Simulation summary

With PBEsol, we obtain for the band of the Si-N stretch of NH2 bonded to Si (mixed with the motion of the slab's own bonds; 6 modes per cell) at the reacting site before the step N-MoF5* + NH3 → N-MoF4(NH2)* + HF (earlier: MoF6 binds at N-H and loses F as HF; one surface proton had also moved) on β-phase Si3N4 (0001) surface with areal densities of 6.0 NH2/nm² and 6.0 NH/nm² (cell area 1.5 nm²) (remark: not checked against measurements; less sure, as it couples to atoms that were held; rough, from few k-points) an infrared intensity (per cell, summed over both in-plane directions) of 710 km/mol.

With rev-vdW-DF2, we obtain for the band of the bend of CH bonded to two C and two Ta (mixed with the bend of CH bonded to two C and Ta; C-C stretch of CH bonded to two C and Ta; the 4th highest in wavenumber of 9 such; 2 modes per cell) at the reacting site after the step RuCp2 → Ru(C5H5)* + C5H5* on clean Ta(110) (cell area 1.2 nm²) (remark: not checked against measurements; the product may have lower forms) an infrared intensity (per cell, field normal to the surface) of 0.4 km/mol.